* Mg in the symmetric tilt Σ3(111)/[1-10] GB of fcc Cu, Γ = 1/0.66 atoms/nm²: GGA-PBEsol (remark: the same calculation in r2SCAN missed its lab check) segregation energy from a substitutional site in bulk Cu (negative if bound) (most stable site) 0.00 eV